formula; symmetry; system; theory; remark; result
Mn₂Fe₂Co; I4/mmm; Mg(Mn) center, site fraction 1/10; r²SCAN; doubtful; substitutional energy -0.98 eV
CaMgP₂Te₃Se₃; P1; -; r2SCAN+D3(BJ); -; excess enthalpy over a mechanical mixture of R3 CaMgP₂Se₆ and R3 CaMgP₂Te₆ 8.876 meV per atom